Simulation summary

BeZnSeTe in Pmm2, -3% biaxial strain in the (010) plane
functional: DFT-r2SCAN
a-axis length: 3.858 angstrom
length of lattice vector b: 4.087 angstrom
lattice constant c: 5.515 angstrom
density ρ: 5.366 g/cc
mean nearest-neighbor separation: 2.350 angstrom
minimum first-shell coordination distance d_min of Te: 2.431 angstrom

Ga3AlSe3S in P3m1, No. 156
functional: revM11
calculated minimum direct energy gap: 6.573 eV

TaMnSe5 in P21/m, No. 11
functional: r2SCAN+rVV10
remark: not the ground state
density of electronic states g(E) within roughly 0.4 eV on either side of the Fermi level: 0.262 states/eV per atom
spin polarisation near the Fermi level: 63.26 %
largest local magnetic moment (spin contribution): 3.788 Bohr magnetons

AlO in Imm2, No. 44, -3% biaxial strain in the (010) plane
functional: vdW-DF2
cell volume per atom: 15 Å³/atom